We ran RPBE ΔSCF on r2SCAN+rVV10 geometries on a surface Ta atom (bonded to 5 N, and to Si of the adsorbate; 0.6 Å below the adsorbate-free surface's top heavy atom) beside reacted SiH2I2 (split into H2ISi (on Ta) and I (on Ta)) on bare cubic TaN(100), distorted (coverage 0.65 per nm²) (remark: its lab check passed, but had no case like this; the thin slab distorts; the surface is metastable, as it has a lower form; the slab is probably too thin, so it may be 0.4 eV off; other products may be lower) and found that its XPS chemical shift of Ta 4f7/2 from the substrate component is -0.31 eV.